formula & case & theory & remark & result \\
\hline
O₂ on Cl/Ru(0001) at an Cl precoverage of 5.9 atoms/nm² & lateral cell area: 1.02 nm² & r2SCAN+rVV10//rev-vdW-DF2 & the same calculation in rev-vdW-DF2 missed its lab check on clean surfaces & adsorption energy ΔE_ads (exothermic negative) -1.71 eV \\
α-cristobalite SiO2(101) with 2.4 OSiMe3 and 2.4 OH per nm² & Mo atom (bonded to 5 Cl, and to O of the surface) of intact adsorbed MoCl5, coverage 0.61 per nm² & r2SCAN on r2SCAN+rVV10 geometries & one of several forms of this termination; less sure, as electrons probably drifted into a level that the hole pulls down & q_Bader(Mo) with the core hole (hole charge included) 1.73 e; local spin moment of Mo in the presence of the core hole 0.86 μ_B; extra electrons in the adsorbate's Bader volumes with the core hole relative to the ground state (overestimate of charge transfer) 0.56 \\
hydroxyl-terminated α-Al₂O₃(0001), 15.3 bridging OH per nm² & reaction O-AlMe(OiPr)* + O3 → O-Al(OiPr)(CH2-OOOH)* (oxidant's insertion; following O-H* + AlMe2(OiPr) → O-AlMe(OiPr)* + CH4; the grafted Al is bonded to one O and one OH of the surface), lateral cell area of 1.37 nm² & rev-vdW-DF2//r2SCAN+rVV10 & not checked against measurements; other bonds change too & E(product) − E(separated reactants) -4.56 eV \\
Si₃H₈* → SiH₃SiHSiH₃* + H* on Si-terminated NbSi₂(10-12) with 13.7 Si/nm² preadsorbed & lateral cell area: 1.53 nm² & rev-vdW-DF2 & this method missed its lab check on clean surfaces' barriers; the layer has a lower arrangement that the search missed & forward barrier Ea,fwd, referenced to the adsorbed reactant 0.58 eV; transition-state energy relative to the separately adsorbed products 1.53 eV; transition-state energy relative to the gas-phase reactant -0.02 eV \\
gaseous IrCp(CO)(NCMe) & name: (acetonitrile)(carbonyl)(cyclopentadienyl)iridium & binary-encounter-Bethe (BEB) theory on G0W0 levels//ωB97X-D3(BJ) & not checked against measurements & ⟨σ_ion v⟩ for Maxwellian electrons at kT_e = 2 eV 1.5e-15 m³/s; ⟨σ_ion v⟩ for Maxwellian electrons at kT_e = 3 eV 8.7e-15 m³/s; ⟨σ_ion v⟩ for Maxwellian electrons at kT_e = 5 eV 4.6e-14 m³/s; ⟨σ_ion v⟩ for Maxwellian electrons at kT_e = 10 eV 2.1e-13 m³/s \\
a 5-atom Sb cluster on bare GaAs(110) & lowest form found, unreacted with the surface & rev-vdW-DF2 & the same calculation in r2SCAN+rVV10 missed its lab check & binding energy per atom relative to isolated adatoms (positive = bound) 0.76 eV; energy cost of splitting off one atom as an isolated adatom 0.50 eV; Eb = (E_slab + n E_atom − E_cluster/slab)/n 2.86 eV; fragmentation energy into adsorbed clusters of 3 and 2 atoms 1.43 eV \\
single Pt adatom at a triangular-microfacet step edge (B step) on the (111) face of Pd & - & DFT (PBEsol) & the adatom is metastable, as it's lower once it enters or rearranges the surface; the program warned about an electronic state & adatom energy at the step bottom relative to the terrace -1.060 eV \\
AlP (F-43m) with a substitutional selenium concentration of 1.5×10²¹ cm⁻³ (6.25% of the phosphorus sublattice) & periodic dopants in charge state q = 0, undoped lattice parameters from r2SCAN, w/o SOC & r2SCAN meta-GGA & not checked against measurements & electron Fermi energy (EF − Ec) from the unperturbed host band structure at the same carrier concentration 0.517 eV; density of states at EF with the host bands unperturbed and EF shifted to give the same electron concentration 5.4e+21 per eV per cm³ \\
bixbyite In₂O₃ & vacancy–Mo complex (V_{In}–Mo_{In}), at In sites with 6 O neighbors (average 2.19 Å) and 6 O neighbors (average 2.19 Å), spin moment 0 μB in the +2 charge state and 1 μB in the +1 charge state, with the +1 charge state in a metastable structure & r2SCAN meta-GGA & one charge is never the lowest (negative U); such energies were too low in their lab check & optical ionization energy (vertical) for electron detrapping from charge +1 1.02 eV \\
interstitial molecular H₂ in amorphous gallium zinc oxide (Ga:Zn = 2:1) & mean across sites adjacent to voids & HISS + transition-state theory with r2SCAN prefactors & a learned potential made the glass; not checked against measurements & decimal logarithm of the lowest-barrier H₂ hopping rate per second at 100 °C, charge 0 2.0; decimal logarithm of the lowest-barrier H₂ hopping rate per second at 250 °C, charge 0 4.8; decimal logarithm of the lowest-barrier H₂ hopping rate per second at 400 °C, charge 0 6.4 \\
solid Mn(C7H11)(PMe3)(CO)2 (C7H11 has SMILES C=C(C)[CH-]C(=C)C) & Pnma molecular crystal, 4 f.u. per primitive cell & rev-vdW-DF2 & this method missed its lab check on differences between like compounds & zero-point energy contribution to the sublimation enthalpy -4.6 kJ mol⁻¹ \\
AlN & Ti–Ge complex (Ti_{Al}–Ge_{Al}), charge +1, spin 1/2, about Cs symmetry, nucleus: Al with 4 N at 1.88 to 1.91 Å, 3.02 Å from the atom with the most spin & r2SCAN on HSE06 geometries & the isotropic part lacks core polarization & ²⁷Al isotropic hyperfine coupling constant 21.9 MHz; b(²⁷Al) = (A∥ − A_iso)/2 0.88 MHz \\
amorphous Ga-Zn-O with Ga:Zn = 5:1 & Ga atom (bonded to 4 O; 3.39 Å from the defect) at interstitial H (charge -1; as H on metal; nearest metals Ga at 1.7 Å, Zn at 1.7 Å, Ga at 3.0 Å, Ga at 3.1 Å and Ga at 3.2 Å) & r2SCAN meta-GGA & not checked against measurements; a learned potential made the glass; usually not the lowest form at this charge; includes a lasting rearrangement of the glass; without the cell's charged background, about 0.2 eV higher per unit of positive charge; with the core hole its sign may differ & initial-state ΔBE(Ga 1s) vs. the Ga mean in the defect-free film 0.04 eV; initial-state ΔBE(Ga 1s) vs. the same atom without the defect -0.10 eV \\
amorphous 1:4:1 indium-gallium-zinc oxide & O atom (neighbours Ga at 1.99 Å (which has 4 O), Zn at 2.09 Å (4 O), In at 2.17 Å (5 O), Ga at 2.24 Å (6 O), In at 2.58 Å (5 O); 2.97 Å from the defect) at an O vacancy holding one H (charge 0; as H on metal; the missing O was bonded to 1 In, 1 Ga and 1 Zn; nearest metals In at 1.9 Å, Ga at 1.9 Å, Zn at 2.3 Å, Ga at 3.5 Å and Ga at 3.7 Å) & HSE06 on r2SCAN geometries & a learned potential made the glass; it may ionize in a larger cell; this form is never the stable one in HSE06 & atomic s spin population ρs in the PAW sphere 0.016 electrons; p contribution to the atom's net spin in its projector augmented-wave (PAW) sphere 0.051 electrons \\
hydroxylated (001) surface of monoclinic HfO₂ with 7.6 bridging OH groups per nm² & Si atom (bonded to 4 Cl, and to O of the surface) of intact adsorbed SiCl4, adsorbed at an areal density of 0.95/nm² & r2SCAN on r2SCAN+rVV10 geometries & - & initial-state Bader charge of Si (no core hole) 2.93 e; q_Bader(Si) with the core hole (hole charge included) 2.39 e; extra electrons in the adsorbate's Bader volumes with the core hole relative to the ground state (overestimate of charge transfer) 0.31 \\
Pt(111), with a quarter layer of O in fcc hollows (2×2) & C atom (in C9H15Pt; bonded to 2 H and C, and to Pt of the surface) of the adsorbed product of the step Pt(MeCp)Me3 → C9H15Pt* + H* (Pt(MeCp)Me3 dissociates at a C-H bond of the ring's methyl), coverage 0.94 per nm² & RPBE ΔSCF on r2SCAN+rVV10 geometries & its lab check passed, but had no case like this; the program warned about the relaxation's electronic state; the product may have lower forms & C 1s binding energy (referenced to the Fermi level, calibrated to one measured line) 283.62 eV \\